Simulation summary

We ran PBEsol ΔSCF on HSE06 geometries on a Si atom (bonded to 3 Si at 2.34 to 2.39 Å; 2.1 Å from the defect's centre; 6.7 Å into the Si from the interface) at a Si vacancy (charge -1; spin moment 1 μB; 6.7 Å into the Si from the interface) in a stack of SiO2 on Si(110) (remark: atoms' shifts narrowly missed their lab check; one small model of the interface; the frozen core made Si's shifts 12% too large in test molecules; not converged with the cell's size) and found that its initial-state contribution to the Si 2p core-level shift relative to the same atom without the defect is -0.64 eV.